Calculated properties

[r2SCAN+D3(BJ)-ATM] LiNbO2 (space group P63/mmc), -3% uniaxial strain along [11-20]: static ε_r = 14.1